{"compound": "Sc2Cd3MgLi2Te8", "space_group": "C2, No. 5", "method": "PET-OMat-S (machine-learned potential)", "shear modulus (Hill average) [GPa]": 6.98, "Young's modulus (Hill average) [GPa]": 19.34, "highest zone-centre vibration of the computed cell [cm⁻¹]": 280.8, "energy of mixing from LiCd2ScTe4 and LiMg2ScTe4 in the I-42m structure [meV/atom]": 0.227, "Poisson's ratio (Hill average)": 0.386, "longitudinal speed of sound in a polycrystal [km/s]": 2.919}
{"compound": "Ni7Ca3SiGe", "space_group": "R3m, No. 160", "method": "MACE-MPA-0 (machine-learned potential)", "shear modulus (Hill average) [GPa]": 42.83, "Young's modulus (Hill average) [GPa]": 110.1, "highest zone-centre vibration of the computed cell [cm⁻¹]": 326.1, "energy of mixing from Ca3Ni7Si2 and Ca3Ni7Ge2 in the R-3m structure [meV/atom]": 3.678, "Poisson's ratio (Hill average)": 0.286, "longitudinal speed of sound in a polycrystal [km/s]": 4.990}
{"compound": "Ga3NiRh2", "space_group": "P4/mmm, No. 123", "method": "MACE-MPA-0 (machine-learned potential)", "shear modulus (Hill average) [GPa]": 51.74, "Young's modulus (Hill average) [GPa]": 141.1, "elastic constant C11 [GPa]": 219.7, "elastic constant C12 [GPa]": 152.7, "elastic constant C13 [GPa]": 146.9, "elastic constant C33 [GPa]": 219.4}
{"compound": "Ni5MnPd2Pt4Fe4", "space_group": "P2/m, No. 10", "method": "PET-OMat-S (machine-learned potential)", "shear modulus (Hill average) [GPa]": 85.19, "Young's modulus (Hill average) [GPa]": 219.0, "highest zone-centre vibration of the computed cell [cm⁻¹]": 253.7, "energy of mixing from Fe2Pt2PdNi3 and Fe2Pt2PdMn3 in the C2/m structure [meV/atom]": -10.29, "Poisson's ratio (Hill average)": 0.285, "longitudinal speed of sound in a polycrystal [km/s]": 4.806}
{"compound": "NiCuPt3Fe4", "space_group": "Cm, No. 8", "method": "PET-OMat-S (machine-learned potential)", "shear modulus (Hill average) [GPa]": 70.39, "Young's modulus (Hill average) [GPa]": 183.2, "highest zone-centre vibration of the computed cell [cm⁻¹]": 238.6, "energy of mixing from Fe4Pt3Ni2 and Fe4Pt3Cu2 in the C2/m structure [meV/atom]": -1.341, "Poisson's ratio (Hill average)": 0.301, "longitudinal speed of sound in a polycrystal [km/s]": 4.362}
{"compound": "ZnAu2Pd2", "space_group": "Fmmm, No. 69", "method": "PET-OMAD-S (machine-learned potential)", "shear modulus (Hill average) [GPa]": 44.03, "Young's modulus (Hill average) [GPa]": 121.4, "elastic constant C11 [GPa]": 211.9, "elastic constant C12 [GPa]": 131.3, "elastic constant C13 [GPa]": 155.5, "elastic constant C33 [GPa]": 193.9}
{"compound": "Al3Ag4", "space_group": "R3, No. 146", "method": "EAM (force field)", "shear modulus (Hill average) [GPa]": 30.12, "Young's modulus (Hill average) [GPa]": 82.66, "elastic constant C11 [GPa]": 155.4, "elastic constant C12 [GPa]": 87.88, "elastic constant C13 [GPa]": 80.37, "elastic constant C33 [GPa]": 161.6}
{"compound": "W4TiSi10", "space_group": "I4/mmm, No. 139", "method": "PET-OMat-S (machine-learned potential)", "shear modulus (Hill average) [GPa]": 144.1, "Young's modulus (Hill average) [GPa]": 346.6, "elastic constant C11 [GPa]": 320.8, "elastic constant C12 [GPa]": 155.4, "elastic constant C13 [GPa]": 94.24, "elastic constant C33 [GPa]": 418.1}
{"compound": "Fr2ScAgCl6", "space_group": "Fm-3m", "method": "PET-MAD-S 1.6+D3(BJ) (machine-learned potential)", "shear modulus (Hill average) [GPa]": 16.22, "Young's modulus (Hill average) [GPa]": 41.34, "elastic constant C11 [GPa]": 56.86, "elastic constant C12 [GPa]": 17.41, "elastic constant C44 [GPa]": 14.23, "Poisson's ratio (Hill average)": 0.275}
{"compound": "NiCoFeMn", "space_group": "P3m1, No. 156", "method": "PET-OMat-S (machine-learned potential)", "shear modulus (Hill average) [GPa]": 118.4, "Young's modulus (Hill average) [GPa]": 280.6, "elastic constant C11 [GPa]": 340.2, "elastic constant C12 [GPa]": 91.65, "elastic constant C13 [GPa]": 34.95, "elastic constant C33 [GPa]": 337.3, "experimental value": "NiCoFeMn (Fm-3m): shear modulus 77 GPa (polycrystal)"}
{"compound": "AuRbK3Br2Cl", "space_group": "Pm, No. 6", "method": "DFT (r2SCAN)", "shear modulus (Hill average) [GPa]": 7.93, "Young's modulus (Hill average) [GPa]": 20.29, "energy of mixing from Rb4AuBr2Cl and K4AuBr2Cl in the P2/m structure [meV/atom]": 1.990, "Poisson's ratio (Hill average)": 0.280, "longitudinal speed of sound in a polycrystal [km/s]": 2.765, "transverse speed of sound in a polycrystal [km/s]": 1.528}
{"compound": "AgCu2Ni4", "space_group": "Amm2, No. 38", "method": "MACE-MPA-0 (machine-learned potential)", "shear modulus (Hill average) [GPa]": 65.57, "Young's modulus (Hill average) [GPa]": 172.3, "highest zone-centre vibration of the computed cell [cm⁻¹]": 252.6, "energy of mixing from Ni4Cu3 and Ni4Ag3 in the I4/mmm structure [meV/atom]": 30.59, "Poisson's ratio (Hill average)": 0.314, "longitudinal speed of sound in a polycrystal [km/s]": 5.150}
{"compound": "In6As5P", "space_group": "P31m, No. 157", "method": "GFN1-xTB (tight binding)", "shear modulus (Hill average) [GPa]": 15.31, "Young's modulus (Hill average) [GPa]": 42.08, "highest zone-centre vibration of the computed cell [cm⁻¹]": 327.3, "energy of mixing from InP and InAs in the P63mc structure [meV/atom]": -13.28, "Poisson's ratio (Hill average)": 0.374, "Vickers hardness (empirical estimate) [GPa]": 2.313}
{"compound": "PdSeI2", "space_group": "P-1, No. 2", "method": "DFT-PBEsol", "shear modulus (Hill average) [GPa]": 9.50, "Young's modulus (Hill average) [GPa]": 24.69, "Poisson's ratio (Hill average)": 0.299, "longitudinal speed of sound in a polycrystal [km/s]": 2.262, "transverse speed of sound in a polycrystal [km/s]": 1.212, "elastic Debye temperature [K]": 132.4}
{"compound": "UBi", "space_group": "Fm-3m", "method": "PET-OMat-S (machine-learned potential)", "shear modulus (Hill average) [GPa]": 19.46, "Young's modulus (Hill average) [GPa]": 51.99, "elastic constant C11 [GPa]": 152.6, "elastic constant C12 [GPa]": 2.89, "elastic constant C44 [GPa]": 4.06, "Poisson's ratio (Hill average)": 0.336}
{"compound": "Ti4N4SO", "space_group": "Cm", "method": "SevenNet-0 (machine-learned potential)", "shear modulus (Hill average) [GPa]": 19.40, "Young's modulus (Hill average) [GPa]": 50.49, "highest zone-centre vibration of the computed cell [cm⁻¹]": 747.5, "Poisson's ratio (Hill average)": 0.301, "longitudinal speed of sound in a polycrystal [km/s]": 4.888, "transverse speed of sound in a polycrystal [km/s]": 2.608}